Calculated properties

TaSi3C4 (P3m1) by GFN1-xTB (tight binding) → volume 11.9 Å³/atom
LuZn4FeO7 (P6_3/mmc) by PBE+U → volume 12.5 Å³/atom